First-principles data

acid hydrolysis of the Si-O bond in Si(OH)3-OH by aqueous H3O⁺, plus 3 explicit H2O, etchant conc. 1 M, proceeding associatively
functional: r2SCAN-D4/SMD//B3LYP-D4
remark: this method missed its lab check; the change with temperature is unreliable; probably too high, as the hydronium must stay beside the bond
log10 of the per-bond transition state theory rate in s⁻¹ at 80 °C in 1 M etchant: 1.8
log10 of the per-bond transition state theory rate in s⁻¹ at 160 °C in 1 M etchant: 2.3

a-In–Ga–Zn–O with cation ratio In:Ga:Zn = 3:1:2, O atom (bonded to 2 Ga and 1 Zn; 3.19 Å from the defect) at an O vacancy (charge 0; the missing O was bonded to 2 In and 2 Zn; nearest metals Zn at 1.7 Å, In at 2.0 Å, Zn at 2.3 Å, In at 2.5 Å and In at 3.2 Å)
functional: r2SCAN meta-GGA
remark: not checked against measurements; a learned potential made the glass; it may ionize in a larger cell; with the core hole its sign may differ
initial-state O 1s binding energy relative to the average for oxygen in the defect-free film: 0.08 eV
initial-state ΔBE(O 1s) vs. the same atom without the defect: -0.04 eV

CCHCHCHC surface species on NiSi(010) with Ni and Si in the outermost layer (axis lengths b < a < c)
functional: rev-vdW-DF2
remark: the surface itself rearranges
q_Bader(ads): -2.60 e
work-function difference between the surface with and without the adsorbate, one adsorbate per 1.16 nm²: -0.43 eV
largest harmonic frequency of the adsorbed species: 3067 1/cm

hydroxylated monoclinic ZrO2(-111) with 4.5 bridging OH nm⁻², reaction MoO2Br2 → MoO2Br* + Br*, 1.33 nm² periodic slab, gas held at 10 Pa
functional: transition-state theory on rev-vdW-DF2//r2SCAN+rVV10
remark: this method missed its lab check on sticking probabilities; an approximate top, which may be no true saddle; an unconfirmed saddle; includes a rearrangement of the surface; the adsorbed molecule has a nearly broken bond; with estimated vibrations
lg(k/s⁻¹) for the reaction starting from the adsorbed state, 250 °C: 11.7

dipolar dissociation (DD) channel e⁻ + Nb(O)H2 → H⁻ + [Nb(O)H]⁺ + e⁻ (gas phase)
functional: r2SCAN-D4//ωB97X-D3(BJ)
remark: not checked against measurements
thermodynamic energy threshold E_thr at 0 K: 9.86 eV

magnesium oxide (MgO) [No. 225], C incorporated on the O sublattice (C(O)), most stable geometry for each charge state
functional: HSE06 hybrid DFT
remark: not checked against measurements
ΔE_form at ε_vol = -1.5% (hydrostatic), q = -2, E_F at VBM: 250 meV
ΔE_form at ε_vol = +1.5% (hydrostatic), q = -2, E_F at VBM: -247 meV
change in defect formation energy at -2% biaxial strain in the (001) plane, most favorable orientation, charge state -2, Fermi level at the VBM: 335 meV
change in defect formation energy at +2% biaxial strain in the (001) plane, most favorable orientation, charge state -2, Fermi level at the VBM: -517 meV
E_form(ε = -1%) − E_form(ε = 0), uniaxial σ ∥ [110], q = -2, E_F = E_V, lowest-energy orientation: 41 meV
E_form(ε = +1%) − E_form(ε = 0), uniaxial σ ∥ [110], q = -2, E_F = E_V, lowest-energy orientation: -199 meV

bare Ru(0001) surface, reaction Ru(tmm)(CO)3 → Ru(tmm)(CO)2* + CO* (Ru(tmm)(CO)3 = tricarbonyl(trimethylenemethane)ruthenium) at a full inhibitor layer of trimethoxy(propyl)silane (bound by Si(nPr)(OMe)3 → SiC6H15O3* + ½ H2; 1.9 per nm²), less one molecule per cell,, cell footprint 1.57 nm²
functional: rev-vdW-DF2//r2SCAN+rVV10
remark: not checked against measurements; other bonds change too
transition-state energy referenced to the reactants at infinite separation: -3.37 eV
inhibitor-induced shift in transition-state energy (inhibited minus uninhibited surface, each at its best site): -0.04 eV
reaction energy from the separated reactants to the adsorbed products: -3.49 eV

oxidative reaction of the ClO⁻ ion with the Ge–Ge linkage of Ge(GeH3)(OH)2–GeH3 (a molecular model of germanium) in aqueous medium, 3 additional explicit water molecules, 1 M etchant, stepwise oxidation
functional: PBE0-D3(BJ)/SMD//B3LYP-D4
remark: this method missed its lab check; ωB97M-V's barriers for Ge and SiGe are far above those from measured etch rates
overall free-energy barrier ΔG‡ (25 °C, largest climb from the reactants or any earlier minimum): 71.4 kJ mol⁻¹
log10 of the per-bond transition state theory rate in s⁻¹ at 25 °C in 1 M etchant: 0.3

low-cristobalite SiO2(101) (single-silanol coverage: 4.9 nm⁻²), band of the symmetric Si-O stretch of O bonded to two Si (mixed with the symmetric Si-C stretch of CH3 bonded to Si; rock of CH3 bonded to Si; one mode per cell) at the reacting site after the step O-H* + SiMe2(NMe2)2 → O-SiMe2(NMe2)* + HNMe2, cell covering 1.6 square nanometres
functional: DFT (PBEsol)
remark: not checked against measurements; the product may have lower forms; less sure, as it couples to atoms that were held
I_IR per cell (E ⊥ surface): 1.0 km/mol

zinc-blende Ge0.5Si0.5, Nb incorporated on the Ge sublattice (Nb(Ge)), ordered configuration, -1 charge state, 2 unpaired spins, carrier scattering excluded
functional: PBEsol (partly with r2SCAN force constants) + T-matrix and Boltzmann transport
remark: the same calculation in r2SCAN missed its lab check on dopants that give free carriers; leaves out scattering by the defect's spin or reorientation; from a small supercell, whose images affect the defect strongly; the real, disordered material conducts heat much less well
critical defect concentration for a 10% drop in κ_L at room temperature: 2.6e+18 cm^-3
critical defect concentration for a 50% drop in κ_L at room temperature: 4.8e+19 cm^-3

zinc indium gallium oxide (ZnInGaO4) [No. 160], V_O, ordered cell, site: O, coordination: 1 Zn + 3 In, charge: 0, defect conc.: 1E+20 cm-3, directional avg.
functional: PBEsol (partly with r2SCAN force constants) + T-matrix and Boltzmann transport
remark: the same calculation in r2SCAN missed its lab check; the real, disordered material conducts heat much less well; probably a little high, from the phonon mesh; a lower structure may have been missed; this charge state may not be the stable one
lattice thermal conductivity reduction at room temperature: 33 %
thermal resistivity increment ΔW (300 K): 22 m K/kW

amorphous In2O3, O atom (bonded to 3 In at 2.11 to 2.21 Å), defect-free, quenched sample 1
functional: LAK on r2SCAN geometries
remark: such values missed their lab check; a learned potential made the glass
NQCC C_Q for ¹⁷O: 4.52 MHz

cerium-doped ZrO2 in the polar Pca2_1 phase, Ce on 12.5% of cation sites, fully relaxed (zero stress), one Zr28Ce4O64 SQS realization, single ferroelectric domain, Voigt axes 1 ∥ long lattice vector and 3 ∥ P counted from fluorite
functional: DFT (PBEsol)
remark: not checked against measurements
e33: -1.67 C/m2
e31: -1.27 C/m2
e32: -1.63 C/m2
e15: -0.15 C/m2
e24: 0.78 C/m2

gas-phase dissociative ionization e⁻ + Fe(C4H6)(CO)2 → Fe(CO)2 + 1,3-C4H6⁺ + 2 e⁻, ligand: butadiene
functional: ωB97M-V//ωB97X-D3(BJ)
remark: not checked against measurements; a ground state's spin is unsure
thermodynamic energy threshold E_thr at 0 K: 10.70 eV

amorphous In-Zn oxide (In:Zn = 1:5), In atom (neighbours O at 2.09, 2.10, 2.11, 2.17 and 2.21 Å; nearest metal Zn at 2.93 Å; 4.61 Å from the defect) at interstitial H (charge 0; as H on metal; nearest metals Zn at 1.7 Å, Zn at 1.8 Å, Zn at 2.9 Å, Zn at 3.2 Å and Zn at 3.2 Å)
functional: LAK on r2SCAN geometries
remark: a learned potential made the glass; this form is never the stable one in HSE06
N_s↑ − N_s↓ in the atom's PAW sphere: -0.001 electrons
l = 1 projected spin population in the atom's PAW augmentation sphere: 0.000 electrons
local d spin magnetization in the PAW sphere: 0.002 electrons

the reaction Rh(CH2CHCHCH2)Cp(g) + 9 (CH3)2NNH2(g) → Rh(s) + 9 CH3NCH2(g) + 9 HCN(g) + 29/2 H2(g)
functional: ωB97M-V with measured sublimation enthalpies
remark: this method missed its lab check
ΔH(298 K) of reaction: 10.86 eV

amorphous In-Ga-Zn oxide (In:Ga:Zn = 1:1:2), Zn atom (neighbours O at 1.87, 1.91 and 1.96 Å; nearest metal Ga at 3.02 Å; 2.51 Å from the defect) at an O vacancy holding one H (charge 0; as H on metal; the missing O was bonded to 2 Ga and 1 Zn; nearest metals Ga at 1.9 Å, Zn at 2.5 Å, Ga at 2.7 Å, Zn at 3.1 Å and Zn at 3.2 Å)
functional: r2SCAN meta-GGA
remark: not checked against measurements; a learned potential made the glass; the isotropic part lacks core polarization; this form is never the stable one in HSE06
⁶⁷Zn Fermi contact coupling constant: 21.9 MHz
smallest-magnitude principal component of the zinc-67 hyperfine interaction: 18.5 MHz
intermediate-magnitude principal component of the zinc-67 hyperfine interaction: 20.1 MHz
largest-magnitude ⁶⁷Zn A-tensor principal component: 27.0 MHz

wurtzite-structure AlN with an overall cation-site Sc fraction of 16.7% and the dopants placed only in every other basal plane, Al40Sc8N48 cell at its equilibrium lattice parameters
functional: DFT-LDA
low-frequency dielectric constant for E ⊥ c, clamped cell: 9.03
static dielectric constant parallel to c at constant strain, ε_∥^S: 10.98

cubic SiC (3C, F-43m) with 3.7% of the carbon atoms replaced by arsenic (1.8×10²¹ cm⁻³), regularly spaced neutral dopants, constrained to the pristine r2SCAN cell, no SO coupling
functional: HSE06 on r2SCAN geometries
remark: not checked against measurements
Fermi energy measured from the bottom of the conduction band in the dopant-free host with as many added electrons and a uniform neutralizing background: 0.745 eV

Cu [Fm-3m], open step along [11-2] on the (111) surface, unreconstructed, one layer high, from the vicinal (243) surface with terraces 7.6 Å wide
functional: RPBE on rescaled PBEsol geometries
remark: such dipoles came out smaller than the few measured ones
dipole moment per step-edge period μ_step (positive for a work function decrease): 0.271 D

B4-type AlN with 8.33% of its cation sites occupied by In, columnar dopant ordering along the c axis, lowest unconstrained ferroelectric switching pathway identified for 48 f.u., Al44In4N48 supercell, zero external stress
functional: r2SCAN+rVV10
transition-state volume per cation: 21.91 Å3
transition-state c/a ratio: 1.623
theoretical band-gap energy (at the transition state): 3.69 eV

the gas-phase reaction AlH2(NEtMe) → AlH3 + MeN=CHMe
functional: transition-state theory on ωB97M(2)//PBE0-D3(BJ)
remark: not checked against measurements; the saddle lies below the separated products
log10 of the high-pressure-limit rate constant in s⁻¹ at 200 °C: -3.6
log10 of the high-pressure-limit rate constant in s⁻¹ at 300 °C: -0.7
log10 of the high-pressure-limit rate constant in s⁻¹ at 400 °C: 1.4

SiBr adsorbed on Si-terminated Mo3Si(110)
functional: RPBE//rev-vdW-DF2
remark: the same calculation in rev-vdW-DF2 missed its lab check
energy of formation from SiH4(g), HBr(g) and H2(g): -1.15 eV

the gas-phase dissociative ionization e⁻ + RuF3Cl → RuF3 + Cl⁺ + 2 e⁻
functional: B2GP-PLYP-D3(BJ)//ωB97X-D3(BJ)
remark: not checked against measurements; a ground state's spin is unsure
thermodynamic energy threshold E_thr at 0 K: 15.29 eV

Mo(110), with half a layer of O in threefold hollows (2×1), O atom (in C2H5O; bonded to C, and to 3 Mo of the surface) of reacted SiMe3(OEt) (split into C3H9Si (on O) and C2H5O (on Mo)), coverage 0.89 per nm²
functional: r2SCAN ΔSCF on r2SCAN+rVV10 geometries
remark: its lab check passed, but had no case like this; other products may be lower
binding energy of the O 1s photoemission line (zero at the Fermi level, calibrated using one measured line): 531.93 eV

HF* → F* + H* on Ni-terminated δ-Ni2Si(100) (b < a < c setting)
functional: RPBE//rev-vdW-DF2
activation energy (E_a) relative to the adsorbed reactant state: 0.64 eV
E_TS − E(gas-phase reactant): 0.58 eV

IrO(EtCp) adsorbed on Ir(111)
functional: r2SCAN+rVV10//rev-vdW-DF2
remark: the same calculation in rev-vdW-DF2 missed its lab check
formation energy taking Ir(s), CH4(g), H2O(g) and H2(g) as the reference states: 7.18 eV

an extra Rh atom in fluorosilicate glass (SiOF) with 7% F, mean over cells' lowest sites
functional: r2SCAN+rVV10 on r2SCAN geometries
remark: not checked against measurements; the glass is a bond-switching model; inside a band
(3+/2+) thermodynamic transition level above the valence band edge: -1.61 eV

N-doped monoclinic HfO2 (P21/c) with N on 3.12% of anion sites and charge-compensating vacancies on 1.56% of O sites, coherent with the polar phase's (111) plane at 0% biaxial strain, in its own energetically preferred orientation, Hf32O61N2 simulation cell
functional: r2SCAN+rVV10
remark: not checked against measurements; the monoclinic phase is strongly distorted
average clamped static dielectric constant: 24.0
low-frequency clamped dielectric constant normal to the film, long axis at about 55° and twofold axis at about 55° to the normal, normal within its acute angle: 21.5
average high-frequency dielectric constant ε_∞: 4.64
minimum principal value of the static relative permittivity tensor at fixed strain: 15.5
intermediate principal static dielectric constant at constant strain: 23.0
highest principal static relative permittivity at constant strain: 33.5

bare (100) face of TiN, surface Ti atom (bonded to 5 N, and to Cl of the adsorbate; 0.1 Å above the adsorbate-free surface's top heavy atom; one of 2 alike) beside the adsorbed product of the step HfCl3* → HfCl2* + Cl* (earlier: HfCl4 dissociates at its bond to Cl), surface coverage 0.86 nm⁻²
functional: r2SCAN+rVV10
remark: the product may have lower forms
d_min(Ti–N): 2.10 Å
longest Ti–N bond: 2.22 Å
distance from surface Ti to the bonded Cl atom of the adsorbate: 2.31 Å

amorphous Ga2O3, Ga atom (with a share of the trapped electrons; neighbours O at 1.95, 1.97, 1.98 and 2.21 Å; nearest metal Ga at 2.51 Å; 3.36 Å from the defect) at interstitial H (charge -1; as a hydroxyl; nearest metals Ga at 2.4 Å, Ga at 2.6 Å, Ga at 2.7 Å, Ga at 2.8 Å and Ga at 2.9 Å)
functional: HSE06 on r2SCAN geometries
remark: such values missed their lab check; a learned potential made the glass; metals trap two of the electrons, and in HSE06 such forms are almost never as stable as charge +1; includes a lasting rearrangement of the glass
⁷¹Ga quadrupole coupling constant (C_Q): -18.5 MHz
quadrupolar asymmetry: 0.37

Si [No. 227], ordered alloy formed by replacing 1 out of every 16 Si atoms with O, charge-neutral Si15O supercell, space group Imm2, sheared along [11-2] on the (111) plane, all other stresses zero
functional: r2SCAN meta-GGA
remark: the cell distorts with no load, and only one orientation of that was followed
separation of the neighboring silicon atoms pulled apart most when sheared to 17.5% strain: 2.349 Å
separation of the neighboring silicon atoms pulled apart most when sheared to 21% strain: 2.360 Å
separation of the neighboring silicon atoms pulled apart most when sheared to 24.5% strain: 2.371 Å
separation of the neighboring silicon atoms pulled apart most when sheared to 28% strain: 2.381 Å
separation of the neighboring silicon atoms pulled apart most when sheared to 31.5% strain: 2.392 Å
separation of the neighboring silicon atoms pulled apart most when sheared to 35% strain: 2.403 Å